Computed values

| formula | space group | system | method | V/N [Å³/atom] |
|---|---|---|---|---|
| platinum indium fluoride Pt2InF8 | C2/m, No. 12 | biaxially strained by +1% in the (010) plane | PET-OMat-S (machine-learned potential) | 17 |
| Li7O2Cl3 | I4/mmm, No. 139 | - | PBEsol | 12 |